First-principles data

HSE06 on r2SCAN geometries predicts that an O atom (neighbours Zn at 1.95 Å (which has 3 O), Zn at 1.98 Å (4 O), In at 2.15 Å (6 O), In at 2.34 Å (6 O); 2.83 Å from the defect) at an O vacancy holding one H (charge 0; as H on metal; the missing O was bonded to 1 In, 1 Ga and 1 Zn; nearest metals In at 1.9 Å, Zn at 2.0 Å, Ga at 2.3 Å, In at 2.8 Å and In at 3.5 Å) in InGaZnO4 (amorphous) (remark: a learned potential made the glass; it may ionize in a larger cell; this form is never the stable one in HSE06) has a site-projected s spin magnetisation (PAW sphere) of 0.006 electrons and a p-orbital spin population in the atom's PAW sphere of 0.046 electrons.